Calculated properties

1. GaAl3N2P2 [Pm], +1.5% uniaxial strain along [001]: HSE theoretical minimum direct energy gap 1.558 eV
2. tetragonal MgGa2SiN4 [No. 121]: GGA-PBEsol formation energy -0.95 eV atom⁻¹